Calculated properties

PbZrCO (P3m1) | DFT-LDA (remark: doubtful: the gap is so narrow that the bands may be inverted) | harmonic average of the effective mass of holes over crystal directions 1.879 m0
Ba2ZrTiO6 (P4/mmm), +3.6% shear strain between [100] and [001] | optB88-vdW | harmonic average of the effective mass of holes over crystal directions 1.315 m0